Simulation summary

compound; system; theory; remark; result
vacant O site near the interface of orthorhombic-phase HfO2(100) on amorphous SiO2; site in the amorphous SiO2 film, 5.7 Å off interface 1, CN = 2 (Si); DFT-HSE06; one site in one model; "net spin moment (charge state -1) 1 μB; shortest distance across the vacancy, Si-Si (charge state -1) 4.60 Å; largest Hirshfeld spin of one atom, on Si (charge state -1) 0.67 μB"
vacancy on the Ga site near the interface of Si3N4 on both polar surfaces of Al0.25Ga0.75N; Al0.25Ga0.75N side of interface 1 (metal face (0001), against Si3N4), 0.7 Å deep, coordinated by 4 N; DFT-HSE06; one site in one model; "net spin moment (charge state +1) 0.00 μB; shortest distance across the vacancy, N-N (charge state +1) 1.28 Å"
interstitial C defect in the near-interface region of a SiO2/4H-SiC(11-20) stack; in a-SiO2, 2.5 Å from interface 2, bonded to 2 O + 1 Si for q = +2 and 2 O + 1 Si for q = -2; DFT-HSE06; "one site in one model; the defect moves or rebonds away from this site"; "net spin moment (charge state +1) 1 μB; length of the C atom's shortest bond, to O (charge state +1) 1.189 Å; intrinsic atomic orbital (IAO) charge of the C atom (charge state +1) 0.33 e; largest Hirshfeld spin of one atom, on C (charge state +1) 0.59 μB"
an extra Sn atom in hydrogenated amorphous silicon carbide (SiC:H) with 42% H; charge +2, mean over cells' lowest sites; DFT-r2SCAN; the glass is a bond-switching model; net spin moment 0.0 μB
oxygen vacancy near the SiO2/Ge(001) interface; 0.4 Å deep on the Ge side of interface 2, 2 Ge bonds at the site; DFT-HSE06; one site in one model; "net spin moment (charge state -1) 1 μB; shortest distance across the vacancy, Ge-Ge (charge state -1) 3.76 Å; largest Hirshfeld spin of one atom, on Ge (charge state -1) 0.43 μB"
one Si atom on free-standing graphene with a four-atom hole (one C and its three neighbours); at its landing spot on the sheet; RPBE-D3(0) on r2SCAN+rVV10 geometries; "bonds of the sheet break open; the spin state depends on the k-mesh"; net spin moment 0.86 μB
interstitial copper near the interface between amorphous SiO2 and the underlying amorphous InGaZnO4; distance to interface 2 = 0.2 Å, in a-InGaZnO4, CN(O) = 4 at q = +3, CN(O) = 2 at q = +1; DFT-HSE06; one site in one model; "net spin moment (charge state +1) 0.00 μB; length of the Cu atom's shortest bond, to O (charge state +1) 1.847 Å; intrinsic atomic orbital (IAO) charge of the Cu atom (charge state +1) 0.75 e"
V_O near the interface of m-ZrO2 (001) over amorphous SiO2; 1.8 Å from interface 2 on the m-ZrO2 side, 3-fold Zr-coordinated site; DFT-HSE06; one site in one model; "net spin moment (charge state +1) 1 μB; shortest distance across the vacancy, Zr-Zr (charge state +1) 3.63 Å; largest Hirshfeld spin of one atom, on Zr (charge state +1) 0.31 μB"
V_Ga near the SiO2/GaN(1-100) interface; 6.2 Å from interface 2 on the GaN side, site with 4 N neighbors; DFT-HSE06; "one site in one model; the defect moves or rebonds away from this site"; "net spin moment (charge state +2) 1 μB; shortest distance across the vacancy, N-N (charge state +2) 1.42 Å; largest Hirshfeld spin of one atom, on N (charge state +2) 0.42 μB"
As on Ga's site in free-standing monolayer GaS; -; DFT-HSE06; such sites, shapes and spins missed their lab check; "net spin moment (charge 0) 0.0 μB; distance from the As atom to its nearest neighbour, S (charge 0) 2.28 Å; Bader charge of the As atom (charge 0) 0.41 e; net spin moment (charge -1) 1 μB; distance from the As atom to its nearest neighbour, S (charge -1) 2.28 Å; Bader charge of the As atom (charge -1) 0.11 e"
V_Ga near the Al2O3/In0.5Ga0.5As(110) interface; 5.0 Å deep in In0.5Ga0.5As, measured from interface 1 (upper (110) face of In0.5Ga0.5As against Al2O3), 4 As neighbours; DFT-HSE06; one site in one model; "net spin moment (charge state -2) 1 μB; shortest distance across the vacancy, As-As (charge state -2) 3.56 Å; largest Hirshfeld spin of one atom, on As (charge state -2) 0.53 μB"
O vacancy with added S near the interface of HfO2/SiO2 on Si(001); 0.1 Å from the upper (001) face of Si, interface 1, into amorphous SiO2; DFT-HSE06; "one site in one model; the defect moves or rebonds away from this site"; "net spin moment (charge state +1) 1 μB; length of the S atom's shortest bond, to Si (charge state +1) 2.115 Å; intrinsic atomic orbital (IAO) charge of the S atom (charge state +1) -0.41 e; largest Hirshfeld spin of one atom, on Si (charge state +1) 0.58 μB"
O vacancy near the interface of SiO2 on Si-strained Si0.5Ge0.5(001); site in the amorphous SiO2 film, 0.4 Å off interface 1, CN = 2 (Si); DFT-HSE06; one site in one model; "net spin moment (charge state +1) 1 μB; shortest distance across the vacancy, Si-Si (charge state +1) 4.64 Å; largest Hirshfeld spin of one atom, on Si (charge state +1) 0.56 μB"
S replacing one Si atom near the interface of the SiO2/Si(001) stack after H addition; at a depth of 4.0 Å in the Si from interface 1; DFT-HSE06; one site in one model; "net spin moment (charge state 0) 1 μB; largest Hirshfeld spin of one atom, on Si (charge state 0) 0.31 μB"
O vacancy near the interface of amorphous SiO2 on single-layer MoS2; site in the amorphous SiO2 film, 7.5 Å off interface 1, CN = 2 (Si); HSE06+D3(BJ); one site in one model; "net spin moment (charge state +1) 1 μB; shortest distance across the vacancy, Si-Si (charge state +1) 3.87 Å; largest Hirshfeld spin of one atom, on Si (charge state +1) 0.64 μB"
Ru_i in amorphous Zn2SiO4; for q = +3, averaged over cells with only the lowest-energy site of each counted; DFT-r2SCAN; a learned potential made the glass; net spin moment 2 μB
V_O–2H complex near the a-SiO2/β-Ga2O3(-201) interface; site 1.0 Å deep in the β-Ga2O3 layer from interface 1; DFT-HSE06; "one site in one model; the passivant doesn't stay bonded at the defect"; "net spin moment (charge state +3) 1 μB; largest Hirshfeld spin of one atom, on Ga (charge state +3) 0.20 μB"
vacant In site close to the coherent, pseudomorphic In0.5Ga0.5As/InP(001) interface; 5.1 Å from interface 1 on the In0.5Ga0.5As side, site with 4 As neighbors; DFT-HSE06; "one site in one model; the defect moves or rebonds away from this site"; "net spin moment (charge state +2) 1 μB; shortest distance across the vacancy, As-As (charge state +2) 2.49 Å; largest Hirshfeld spin of one atom, on In (charge state +2) 0.35 μB"
interstitial H near the interface of ZrO2/SiO2 on Si(001); depth 0.7 Å in the amorphous SiO2, from interface 2 (the first interface between SiO2 and ZrO2), 1 O neighbours in charge state +1, 2 Zr in charge state -1; DFT-HSE06; "one site in one model; its depth differs with its charge"; "net spin moment (charge state -1) 0.00 μB; length of the H atom's shortest bond, to Zr (charge state -1) 1.905 Å; intrinsic atomic orbital (IAO) charge of the H atom (charge state -1) -0.21 e"
a Ge dangling bond (backed by three Ge) with added F near the interface of GeO2 on Ge(001) (model 2); 0.0 Å into the Ge from interface 2; DFT-HSE06; one site in one model; "net spin moment (charge state 0) 0.00 μB; length of the F atom's shortest bond, to Ge (charge state 0) 1.735 Å; intrinsic atomic orbital (IAO) charge of the F atom (charge state 0) -0.50 e"
Zn substituting for Al near the a-Al2O3/a-InGaZnO4 interface; site in the amorphous Al2O3 film, 4.9 Å off interface 2, CN = 5 (O); DFT-HSE06; one site in one model; "net spin moment (charge state +1) 0.00 μB; length of the Zn atom's shortest bond, to O (charge state +1) 1.853 Å; intrinsic atomic orbital (IAO) charge of the Zn atom (charge state +1) 1.56 e"
V_N–H complex near the Si3N4/polar GaN interface; GaN(0001)/a-Si3N4, Ga face, interface 1, distance 3.4 Å into a-Si3N4; DFT-HSE06; "one site in one model; the defect moves or rebonds away from this site"; "net spin moment (charge state 0) 0.00 μB; length of the H atom's shortest bond, to Si (charge state 0) 1.464 Å; intrinsic atomic orbital (IAO) charge of the H atom (charge state 0) -0.16 e"
O DB (two Al backbonds) + H near the a-Al2O3/ML-MoS2 interface; a-Al2O3 side of interface 1, d = 1.3 Å; HSE06+D3(BJ); one site in one model; net spin moment (charge state 0) 0.00 μB
O-vacancy complex with 2 N in place of 2 neighboring O, near the interface between amorphous HfO2 and the amorphous InGaZn4O7 beneath it; a-HfO2 side of interface 1, d = 0.2 Å; DFT-HSE06; "one site in one model; involves a charge at which two N have bonded as N2 or its anion; the defect moves or rebonds away from this site; its depth differs with its charge"; "net spin moment (charge state +5) 1 μB; largest Hirshfeld spin of one atom, on N (charge state +5) 0.41 μB"
V_O near the Al2SiO5/GaN(0001) interface; 2.5 Å into a-Al2SiO5 from interface 2, N-face GaN(000-1)/a-Al2SiO5, site bonded to 1 Al and 1 Si; DFT-HSE06; one site in one model; "net spin moment (charge state 0) 0.00 μB; shortest distance across the vacancy, Si-Al (charge state 0) 2.51 Å"
Ga substituting for Al near the a-Al2O3/a-InGa3Zn2O8 interface; site in the amorphous Al2O3 film, 1.8 Å off interface 1, CN = 4 (O); DFT-HSE06; one site in one model; "net spin moment (charge state 0) 0.00 μB; length of the Ga atom's shortest bond, to O (charge state 0) 1.851 Å; intrinsic atomic orbital (IAO) charge of the Ga atom (charge state 0) 1.19 e"
germanium vacancy close to the interface between SiO2 and Si0.75Ge0.25(110) strained to the Si lattice constant; 4.6 Å from interface 2 on the Si0.75Ge0.25 side, site with 4 Si neighbors; DFT-HSE06; "one site in one model; the defect moves or rebonds away from this site"; "net spin moment (charge state +1) 1 μB; shortest distance across the vacancy, Si-Si (charge state +1) 2.36 Å; largest Hirshfeld spin of one atom, on Si (charge state +1) 0.41 μB"
interstitial C defect in the near-interface region of an Al2O3/4H-SiC(0001) stack; 1.0 Å into the amorphous Al2O3 from interface 1, the Si face, (0001), of 4H-SiC against Al2O3, bonded to 1 O + 1 Si at charge +2, bonded to 1 Al + 1 H + 1 O + 1 Si at charge -2; DFT-HSE06; one site in one model; "net spin moment (charge state +2) 0.00 μB; length of the C atom's shortest bond, to O (charge state +2) 1.113 Å; intrinsic atomic orbital (IAO) charge of the C atom (charge state +2) 0.34 e"
N substituting for O near the a-Al2O3/a-In3GaZn2O8 interface; site with 2 Ga and 1 Zn neighbors in amorphous In3GaZn2O8, 2.4 Å away from interface 1; DFT-HSE06; one site in one model; "net spin moment (charge state 0) 1 μB; length of the N atom's shortest bond, to Ga (charge state 0) 1.860 Å; intrinsic atomic orbital (IAO) charge of the N atom (charge state 0) -0.77 e; largest Hirshfeld spin of one atom, on N (charge state 0) 0.78 μB"
interstitial oxygen near the interface between amorphous ZrO2 and the underlying amorphous Al2O3; located 5.3 Å inside the amorphous ZrO2 layer from interface 1, coordinated by 1 O + 2 Zr at charge +2 and by 3 Zr at charge -2; DFT-HSE06; "one site in one model; its depth differs with its charge"; "net spin moment (charge state -2) 0.00 μB; length of the O atom's shortest bond, to Zr (charge state -2) 2.060 Å; intrinsic atomic orbital (IAO) charge of the O atom (charge state -2) -0.79 e"
V_O–2H complex near the a-Al2O3/β-Ga2O3(-201) interface; a-Al2O3 side of interface 2, d = 0.7 Å; DFT-HSE06; one site in one model; net spin moment (charge state +2) 0.00 μB
an O vacancy with added H near the interface of amorphous Al2O3 on amorphous SiO2; 2.6 Å into the amorphous Al2O3 from interface 1; DFT-HSE06; "one site in one model; the passivant doesn't stay bonded at the defect"; "net spin moment (charge state +2) 1 μB; length of the H atom's shortest bond, to O (charge state +2) 0.990 Å; intrinsic atomic orbital (IAO) charge of the H atom (charge state +2) 0.33 e; largest Hirshfeld spin of one atom, on Al (charge state +2) 0.47 μB"